DFT results

Zr solute atom at the [11̄0]-axis Σ11 symmetric tilt CSL boundary on the (113) plane of fcc Al (substituting for Al 2.5 Å from the boundary plane, one solute atom per 0.93 nm²) was studied in r²SCAN (remark: this method missed its lab check; may depend on the cell's size), where its impurity segregation energy with respect to the substitutional position in bulk Al (negative = attractive) equals -0.09 eV.